First-principles data

At the HSE level, ordered AlSe0.5S0.5 in P-6m2 shows a calculated band gap of 1.92 eV.
At the WC level, a sheet of C2 Sb1 V1 (+1.2% in-plane biaxial strain) shows a calculated band gap of 0.55 eV.
At the HSE level, Ge2 Sc2 Te5 in P-3m1 (+1% equibiaxial strain in (0001)) shows a calculated band gap of 1.06 eV.
According to B3LYP, ordered InP0.5As0.5 in P-4m2 (+1.5% strain applied along the [001] axis) has a calculated band gap of 1.03 eV.
Measurements on PbBi4Te7 (P-3m1) find a band gap of 0.2 eV. According to PBE+D3, kochkarite (PbBi4Te7) has a calculated band gap of 0.33 eV.
According to DFT-LDA, LiBiSeTe in Pmn21 (+1% uniaxial strain along [001]) has a calculated band gap of 0.81 eV.
According to PBE+D3(BJ), AgSbI4 in P3m1 has a calculated band gap of 0.00 eV.
According to BLYP, Cd2 Te3 Zn1 in I-4m2 (at 3 gigapascals) has a calculated band gap of 0.66 eV.
At the HSE03 level, SbInNi2O6 in R3 (+3% biaxial strain in the (0001) plane) shows a calculated band gap of 2.20 eV.
According to GGA-PBE, ordered Al0.5InGa0.5O3 in P-6m2 has a calculated band gap of 1.64 eV.
According to HSE06@PBE, a sheet of Br1 Ge2 N1 has a calculated band gap of 1.22 eV.
According to HSE06@PBE, a sheet of ordered Sn0.5Ge0.5Se has a calculated band gap of 1.26 eV.